With r²SCAN, we obtain for Ag incorporated on the Au sublattice in monoclinic intermetallic Pt3Au (space group C2/m) (1 in 9) a DOS near E_F (about ±0.4 eV) of 1.101 states/eV per atom.